Simulation summary

| compound | space group | system | method | remark | result |
|---|---|---|---|---|---|
| Ti2Mo8Ge3Si3 | P1 | neutral Ge vacancy (next to 2 Ge and 8 Mo), 32-atom cell | DFT-PBEsol | doubtful: it relaxed to a cell whose proportions differ from the given one's by over 8% | DOS within ~0.4 eV of E_F 0.577 states/eV per atom |
| cubic Mg2NSr6 | Fm-3m | neutral Sr vacancy defect (Vac_Sr), 36-atom supercell | OFR2 | - | DOS within ~0.4 eV of E_F 0.944 states/eV per atom |
| triclinic Mo3NbSe6Te2 | P1 | substitutional Sb impurity at the Se site (Sb_Se) (site 1 of 6), 1 of 12 replaced | r2SCAN+D3(BJ)-ATM | doubtful: the average over energy may be far from the value at the Fermi level itself, and can even change the other way | DOS within ~0.4 eV of E_F 0.426 states/eV per atom |
| rhombohedral CoCuO3 | R-3 | substitutional Fe impurity at the Co site (Fe_Co), 1 of 8 replaced | r2SCAN+rVV10 | - | DOS within ~0.4 eV of E_F 0.366 states/eV per atom; spin polarisation in the vicinity of the Fermi level -64.79 %; largest atomic spin magnetic moment 1.899 μB |
| monoclinic TeZr2 | C2/m | - | r2SCAN+SOC | - | DOS within ~0.4 eV of E_F 0.736 states/eV per atom |
| tetragonal AlPb2Ti5 | I4/mcm | - | DFT (LDA) | - | DOS within ~0.4 eV of E_F 1.196 states/eV per atom |
| rhombohedral KO3Ru | R-3m | substitutional Ir impurity at the Ru site (Ir_Ru), 1 of 8 replaced | r2SCAN-L | - | DOS within ~0.4 eV of E_F 0.369 states/eV per atom |
| rhombohedral Hf2PSe | R3m | substitutional As impurity at the P site (As_P), x_As = 14.3% | DFT (LDA) | - | DOS within ~0.4 eV of E_F 0.555 states/eV per atom |
| tetragonal N2VZr | I41/amd | substitutional Co impurity at the vanadium site (Co_V), 1 of 8 replaced | vdW-DF | not the ground state | DOS within ~0.4 eV of E_F 0.591 states/eV per atom; spin polarisation in the vicinity of the Fermi level 44.76 %; total spin magnetic moment of the cell 14.32 μB; largest atomic spin magnetic moment 2.033 μB |
| Zn2Al3 | P-3m1 | neutral B interstitial, 35-atom cell | DFT-r2SCAN | - | DOS within ~0.4 eV of E_F 0.306 states/eV per atom |
| tetragonal CrHf2Rh | P4/mmm | neutral Hf vacancy defect (Vac_Hf), 32-atom supercell | DFT-PBEsol | - | DOS within ~0.4 eV of E_F 0.788 states/eV per atom; spin polarisation in the vicinity of the Fermi level -41.95 %; total spin magnetic moment of the cell 10.58 μB; largest atomic spin magnetic moment 1.569 μB |
| tetragonal B4Y | P4/mbm | substitutional S impurity at the B site (S_B) (site 2 of 3), x_S = 3.12% | DFT-PBEsol | - | DOS within ~0.4 eV of E_F 0.136 states/eV per atom |
| tetragonal Al3Ga4Sr2Zn | P-4m2 | - | DFT-PBEsol | - | DOS within ~0.4 eV of E_F 0.251 states/eV per atom |
| AgBi2F8 | C2/m | neutral Bi vacancy, 33-atom cell | BEEF-vdW | doubtful: the average over energy may be far from the value at the Fermi level itself, and can even change the other way | DOS within ~0.4 eV of E_F 0.213 states/eV per atom |
| monoclinic CNTa4 | C2/m | - | DFT-PBEsol | - | DOS within ~0.4 eV of E_F 0.365 states/eV per atom |
| hexagonal SnTi2 | P63/mmc | substitutional W impurity at the Ti site (W_Ti) (11-fold site), 1 of 24 replaced | MS2 | - | DOS within ~0.4 eV of E_F 0.918 states/eV per atom |
| tetragonal PdSb3Zr2 | P-4m2 | substitutional Ti impurity at the Zr site (Ti_Zr), x_Ti = 25% | TM | - | DOS within ~0.4 eV of E_F 0.581 states/eV per atom |
| Ge7Si5C4 | P1 | - | DFT (LDA) | - | DOS within ~0.4 eV of E_F 0.152 states/eV per atom |
| tetragonal GaPd14V | P4/mmm | - | vdW-DF-cx | - | DOS within ~0.4 eV of E_F 1.137 states/eV per atom |
| trigonal Pb2SSc6 | P-3m1 | - | DFT-PBEsol | - | DOS within ~0.4 eV of E_F 1.141 states/eV per atom |
| rhombohedral Ag6Cu | R-3 | neutral Cu-on-Ag antisite defect (Cu_Ag), 28-atom supercell | DFT-PBEsol | - | DOS within ~0.4 eV of E_F 0.274 states/eV per atom |
| rhombohedral GeMn3Ta2 | R-3m | neutral Mn vacancy defect (Vac_Mn), 24-atom supercell | DFT-r2SCAN | - | DOS within ~0.4 eV of E_F 0.777 states/eV per atom; spin polarisation in the vicinity of the Fermi level 2.97 %; total spin magnetic moment of the cell 17.46 μB; largest atomic spin magnetic moment 2.469 μB |
| Pd2In3 | P-3m1 | Y substituting for In (11-fold site), 1 in 18 | DFT-PBEsol | - | DOS within ~0.4 eV of E_F 0.306 states/eV per atom |
| hexagonal Ag3Ga2Sr | P6/mmm | - | HISS | - | DOS within ~0.4 eV of E_F 0.371 states/eV per atom |